Simulation summary

optB86b-vdW gives Sc₃Ag₂RhGe₃ (Amm2) (remark: doubtful: it includes the strain energy of another functional's geometry) a ScRhGe–ScAgGe mixing energy (P6̄2m endmembers as reference) of 25.46 meV atom⁻¹.
optB86b-vdW predicts that Sc₃AgRh₂Ge₃ (Amm2) (remark: doubtful: it includes the strain energy of another functional's geometry) has a ScRhGe–ScAgGe mixing energy (P6̄2m endmembers as reference) of 27.57 meV atom⁻¹.